Simulation summary

When SnPbSi$_{4}$Ge$_{6}$ (P1) is calculated with DFT (PBEsol), the avg. distance from Pb to its 4 NNs is 2.664 angstrom.
We ran DFT-LDA on Sn$_{3}$PbGe$_{2}$Si$_{2}$ (Fmm2) and found that its avg. distance from Pb to its 4 NNs is 2.745 angstrom.
We ran DFT (PBEsol) on Pb3GeSi8 (Cm) and found that its avg. distance from Pb to its 4 NNs is 2.627 angstrom.
When Pb$_{3}$SiGe$_{2}$Sn$_{2}$ (Fmm2) is calculated with DFT (PBEsol), the avg. distance from Pb to its 4 NNs is 2.810 angstrom.
When SnPbSi$_{3}$Ge$_{5}$ (P1) is calculated with DFT (PBEsol), the avg. distance from Pb to its 4 NNs is 2.696 angstrom.
When PbSiGe2 (Cm) is calculated with DFT (PBE), the avg. distance from Pb to its 4 NNs is 2.750 angstrom.